Calculated properties

Nb2VS9 in P21/m by r²SCAN+rVV10 → maximum atomic magnetic moment μ<sub>max</sub> 0.85 Bohr magnetons, μ_0M_s 0.01 T, abs((N_↑ − N_↓)/(N_↑ + N_↓)) at E<sub>F</sub> 55 %, ferromagnetic stabilization energy relative to the lowest competing magnetic order -12 meV per magnetic atom
Mn6 Nb1 V2 in I4/mmm, no. 139 by r²SCAN → maximum atomic magnetic moment μ<sub>max</sub> 3.64 Bohr magnetons, μ_0M_s 0.00 T, abs((N_↑ − N_↓)/(N_↑ + N_↓)) at E<sub>F</sub> 0.00 %
Fe3 O8 Sr2 Y1 in P4/mmm, no. 123 by r²SCAN → maximum atomic magnetic moment μ<sub>max</sub> 3.68 Bohr magnetons, μ_0M_s 0.00 T, ferromagnetic stabilization energy relative to the lowest competing magnetic order -345 meV per magnetic atom
Gd2 Mo1 O5 in C2/m, no. 12 by r²SCAN (remark: the magnetic order is undecided) → maximum atomic magnetic moment μ<sub>max</sub> 6.86 Bohr magnetons, μ_0M_s 0.00 T
InAlNbSe5 in P1 by r²SCAN+rVV10 (remark: the magnetic order is undecided) → maximum atomic magnetic moment μ<sub>max</sub> 0.55 Bohr magnetons, μ_0M_s 0.05 T, abs((N_↑ − N_↓)/(N_↑ + N_↓)) at E<sub>F</sub> 57 %, ferromagnetic stabilization energy relative to the lowest competing magnetic order 0.0 meV per magnetic atom
Co3WN5 in P63mc by r²SCAN (remark: the magnetic order is undecided) → maximum atomic magnetic moment μ<sub>max</sub> 0.97 Bohr magnetons, μ_0M_s 0.15 T, abs((N_↑ − N_↓)/(N_↑ + N_↓)) at E<sub>F</sub> 58 %, ferromagnetic stabilization energy relative to the lowest competing magnetic order 1 meV per magnetic atom
Cu2 S4 Sc1 Ti1 in P3m1, no. 156 by r²SCAN (remark: the magnetic order is undecided) → maximum atomic magnetic moment μ<sub>max</sub> 0.79 Bohr magnetons, μ_0M_s 0.08 T, abs((N_↑ − N_↓)/(N_↑ + N_↓)) at E<sub>F</sub> 100 %, ferromagnetic stabilization energy relative to the lowest competing magnetic order 0.4 meV per magnetic atom
Co4 Fe3 in I4/mmm, no. 139 by r²SCAN → maximum atomic magnetic moment μ<sub>max</sub> 3.06 Bohr magnetons, μ_0M_s 2.35 T, abs((N_↑ − N_↓)/(N_↑ + N_↓)) at E<sub>F</sub> 26 %, ferromagnetic stabilization energy relative to the lowest competing magnetic order 93 meV per magnetic atom